Computed values

| formula | space group | system | method | remark | result |
|---|---|---|---|---|---|
| 4H-SiC | P6_3mc, no. 186 | phosphorus substitutional on silicon neighboring a carbon vacancy defect (P(Si)–Vac(C)), 4H polytype, charge 0, spin 1/2, on the quasi-cubic site of C and the quasi-cubic site of Si, about Cs symmetry, nucleus: Si with 3 C at 1.89 Å, with the most spin | r²SCAN on HSE06 geometries | the isotropic part lacks core polarization | isotropic hyperfine constant a(²⁹Si) -479 MHz; anisotropic part b of the silicon-29 hyperfine interaction (where A∥ = a + 2b) -49.1 MHz |
| amorphous InGaZnO_x (In/Ga/Zn molar ratio 1/1/2) | - | In atom (neighbours O at 2.05, 2.15, 2.15, 2.26, 2.31 and 2.36 Å; nearest metal Zn at 3.02 Å; 5.19 Å from the defect) at an O vacancy (charge +1; the missing O was bonded to 1 In and 2 Zn; nearest metals Zn at 1.9 Å, In at 2.0 Å, Zn at 2.4 Å, Zn at 2.8 Å and In at 3.4 Å) | LAK on r²SCAN geometries | a learned potential made the glass; this form is never the stable one in HSE06 | s-like net spin within the atom's PAW radius 0.004 electrons; p-projected spin density integrated over the atomic PAW sphere 0.002 electrons; d-orbital spin population in the atom's PAW sphere 0.000 electrons |
| gaseous Sn(SiH3) | - | name: (silyl)tin | binary-encounter-Bethe (BEB) theory on Hartree-Fock orbitals with an ωB97M-V threshold | not checked against measurements | total electron ionization cross section at 50 eV 10.0 Å²; total electron ionization cross section at 70 eV 9.57 Å²; total electron ionization cross section at 100 eV 8.52 Å²; total electron ionization cross section at 200 eV 5.98 Å²; total electron ionization cross section at 500 eV 3.20 Å²; total electron ionization cross section at 1000 eV 1.86 Å² |
| amorphous InGaZnO_x (In/Ga/Zn molar ratio 5/1/6) | - | In atom (bonded to 5 O and 1 H; to 6 O without the defect; 1.93 Å from the defect) at an O vacancy holding one H (charge +1; as H on metal; the missing O was bonded to 1 In and 3 Zn; nearest metals Zn at 1.8 Å, In at 2.1 Å, Zn at 2.4 Å, Zn at 2.4 Å and In at 3.6 Å) | r2SCAN | such values missed their lab check, which had only other elements; a learned potential made the glass | ¹¹⁵In C_Q 79 MHz; quadrupolar asymmetry 0.67 |